First-principles data

Calculations on Ta3SbS8 (P63mc) with DFT-r2SCAN yield a wavelength of the reflectance dip of 550 nm and a dip reflectivity R_dip of 30 %.
With DFT-r2SCAN, we obtain for cubic Hf6Sn2C (#225) a Fermi-level density of states g(EF) in the presence of SOC of 0.13 per eV per atom.
Calculations on Cs4Tc6Se13 (C2/c) with r2SCAN+rVV10 yield a valence-band separation Ev1 − Ev2 of 0.07 eV.
Calculations on ScZrS2 (R3m) with DFT-r2SCAN yield a ΔHf of -1.89 eV per atom.
With DFT-r2SCAN, we obtain for trigonal Nb10Ge6S (#162) a width of the photon-energy range with hyperbolic dispersion of 0.00 eV and an average interband dielectric loss factor ε″ over the 800–2500 nm band of 54.
With DFT-r2SCAN, we obtain for tetragonal LaFeRhGe2 (#119) (remark: metallic, and in good metals electrons carry most of the heat) a bulk/shear modulus ratio of 2.62, a longitudinal sound velocity of 4.60 km/s, a S-wave velocity VS of 2.31 km/s, a mean sound speed of 2.59 km/s, a θD of 292 K and an amorphous limit of the lattice thermal conductivity of 0.73 W/mK.
Calculations on hexagonal SrMgGa4 (#191) with DFT-r2SCAN yield a ΔHf of -0.36 eV per atom.
With r2SCAN+U, we obtain for trigonal K3V3O8 (#164) a bulk/shear modulus ratio of 1.67, a longitudinal sound velocity of 5.78 km/s, a S-wave velocity VS of 3.33 km/s, a mean sound speed of 3.70 km/s, a θD of 451 K and an amorphous limit of the lattice thermal conductivity of 1.2 W/mK.